Relaxed structures from a DFT study of P substituting for Cu at the Σ5 (310)[001] symmetric tilt grain boundary in θ-CuAl2

They can include metastable forms and reference structures, such as a clean host or a free molecule. Learned potentials proposed many of the starting structures, and made any amorphous part.

A bicrystal and its third vector (Al112Cu55P), relaxed in r2SCAN:
168
Lattice="9.5995 0 -0.0054 -2.3999 9.489 0.0122 -0.0151 0.0305 26.7482" pbc="T T T"
Cu 3.589 1.063 0
Cu 5.982 1.065 -0.003
Cu 8.388 1.064 -0.002
Al -0.018 3.396 0.005
Al 4.78 3.399 0.004
Al 2.386 5.235 0.005
Al 7.179 5.226 0
Al -0.019 6.387 0.009
Al -0.014 8.809 1.518
Al 4.782 8.808 1.514
Al 2.386 2.551 1.648
Al 7.184 2.553 1.647
Cu -1.19 4.745 1.986
Cu 1.157 4.743 1.996
Cu 3.606 4.743 1.999
Cu 5.954 4.743 1.989
Al 4.785 0.734 2.248
Al -0.013 0.729 2.25
Al 7.185 6.945 2.268
Al 2.386 6.95 2.266
Al -0.029 3.113 3.518
Al 4.783 3.115 3.524
Al -0.021 6.304 3.614
Al 4.788 6.297 3.628
Cu -1.211 8.557 3.792
Cu 1.182 8.562 3.79
Cu 3.591 8.557 3.79
Cu 5.983 8.559 3.786
Al 2.383 1.299 4.084
Al 7.183 1.302 4.077
Al 2.377 4.499 4.222
Al 7.18 4.497 4.214
Al 2.39 6.938 5.381
Al 7.187 6.927 5.382
Al -0.015 0.591 5.466
Al 4.787 0.591 5.467
Cu 1.177 2.827 5.723
Cu 5.983 2.826 5.736
Cu 8.376 2.831 5.74
Cu 3.581 2.832 5.751
Al -0.031 5.081 5.989
Al 4.799 5.077 6.013
Al -0.01 8.277 6.05
Al 4.795 8.281 6.051
Al 2.381 1.171 7.268
Al 7.18 1.181 7.283
Al 2.376 4.463 7.273
Al 7.179 4.405 7.363
Cu -1.203 6.642 7.627
Cu 1.188 6.657 7.608
Cu 3.604 6.659 7.624
Cu 5.999 6.651 7.63
Al 2.395 8.876 7.873
Al 7.194 8.881 7.879
Al -0.021 2.556 7.97
Al 4.797 2.567 7.981
Al 0.033 4.993 9.165
Al 4.796 5.02 9.212
Al -0.005 8.167 9.282
Al 4.788 8.158 9.303
Cu 1.189 0.917 9.529
Cu 3.589 0.911 9.5
Cu 5.991 0.915 9.547
Cu 8.367 0.916 9.543
Al 2.38 3.194 9.603
Al 7.218 3.216 9.734
Al 2.419 6.371 9.83
Al 7.22 6.363 9.863
Al 4.88 2.58 11.026
Al -0.04 2.514 11.054
Al 2.378 8.795 11.115
Al 7.149 8.766 11.097
Cu -1.192 4.735 11.421
Cu 1.325 4.788 11.359
Cu 6.018 4.769 11.396
Al 0.022 6.928 11.717
Al 4.713 6.881 11.745
Al 2.364 0.668 11.763
Al 7.177 0.722 11.846
P 2.728 3.11 12.111
Al 4.5 4.467 13.208
Al 7.021 3.23 13.336
Al 7.176 6.155 13.326
Cu -1.235 8.476 13.335
Al -0.044 1.22 13.409
Al 4.815 1.208 13.389
Al 0.082 4.098 13.368
Al 2.307 6.206 13.438
Cu 1.176 8.494 13.359
Cu 3.579 8.472 13.369
Cu 5.972 8.473 13.354
Al 2.363 2.915 14.42
Al 7.177 0.754 14.882
Al 2.369 0.405 15.041
Al -0.076 6.996 15.038
Al 4.803 7.027 15.048
Cu 5.96 4.796 15.263
Cu 8.313 4.79 15.286
Cu 1.153 4.854 15.411
Cu 3.545 4.864 15.419
Al 2.415 8.782 15.643
Al 7.12 8.785 15.648
Al -0.084 2.621 15.745
Al 4.791 2.625 15.663
Al 2.347 6.45 16.942
Al 7.151 6.399 16.885
Al 7.137 3.29 16.994
Al 2.354 3.287 17.142
Cu 1.156 0.98 17.207
Cu 3.563 0.991 17.214
Cu 5.96 1.009 17.168
Cu 8.342 0.995 17.187
Al -0.039 8.236 17.484
Al 4.746 8.261 17.489
Al -0.065 5.056 17.614
Al 4.763 5.071 17.593
Al -0.053 2.621 18.791
Al 4.757 2.629 18.781
Al 7.147 8.95 18.862
Al 2.356 8.961 18.867
Cu -1.251 6.716 19.125
Cu 3.553 6.731 19.142
Cu 5.949 6.718 19.119
Cu 1.144 6.724 19.154
Al 7.144 1.261 19.448
Al 7.146 4.471 19.387
Al 2.356 1.252 19.467
Al 2.345 4.512 19.467
Al 4.76 5.145 20.746
Al -0.052 8.353 20.706
Al 4.751 8.363 20.69
Al -0.065 5.141 20.758
Cu 1.147 2.893 21.022
Cu 3.548 2.897 21.02
Cu 5.951 2.899 21.014
Cu 8.346 2.894 21.012
Al -0.05 0.653 21.281
Al 4.749 0.663 21.281
Al 2.351 6.999 21.375
Al 7.149 6.998 21.36
Al 2.352 4.565 22.539
Al 7.153 4.564 22.534
Al 2.349 1.366 22.67
Al 7.153 1.369 22.668
Cu -1.245 8.624 22.963
Cu 1.148 8.627 22.966
Cu 3.555 8.627 22.953
Cu 5.947 8.627 22.955
Al -0.049 6.368 23.136
Al 4.752 6.368 23.129
Al -0.053 3.183 23.241
Al 4.75 3.182 23.233
Al -0.045 0.795 24.504
Al 4.752 0.796 24.5
Al 2.354 7.016 24.483
Al 7.151 7.016 24.481
Cu -1.221 4.814 24.767
Cu 1.126 4.813 24.771
Cu 3.579 4.814 24.765
Cu 5.925 4.809 24.759
Al 2.356 2.621 25.105
Al 7.157 2.62 25.101
Al -0.047 8.869 25.24
Al 4.752 8.877 25.229
Cu 1.167 1.097 26.746
Al 4.768 6.424 26.729
Al 2.373 8.342 26.749
Al 7.17 8.343 26.749
